Calculated properties

| formula | space group | system | method | density of states within about 0.4 eV of the Fermi level [states/eV per atom] |
|---|---|---|---|---|
| tetragonal Y4Ru3Rh | No. 123 | neutral Ru monovacancy (V_{Ru}) (site 1 of 3), 32-site supercell | DFT-HSE06 | 0.512 |
| monoclinic Rh6PtGa | No. 12 | - | DFT-HSE06 | 0.789 |